First-principles data

Task: estimate the r2SCAN+D3(BJ) result for C18H12N6NiS4 (space group P-1, triclinic) (3 GPa).
Answer: lowest optical phonon frequency at Γ (imaginary shown as negative) 54.65 1/cm

Q: What does SevenNet-l3i5 (machine-learned potential) give for Ni4 Rh1 (space group I4/m, tetragonal)?
A: The lowest optical phonon frequency at Γ (imaginary shown as negative) is 165.4 1/cm.

Task: estimate the PBEsol result for Ga1 Mg1 Pd6 (space group P4/mmm, tetragonal).
Answer: lowest optical phonon frequency at Γ (imaginary shown as negative) 89.24 1/cm

Q: What does PBEsol give for H3 I1 Pb2 (space group P-3m1, trigonal)?
A: The lowest optical phonon frequency at Γ (imaginary shown as negative) is -527.0 1/cm, the reflectance (589 nm) is 41.01 %, the refractive index n (λ = 589 nm) is 4.280, the extinction coefficient κ (λ = 589 nm) is 1.068, the refractive index n (λ = 193 nm) is 1.045 and the extinction coefficient κ (λ = 193 nm) is 1.886.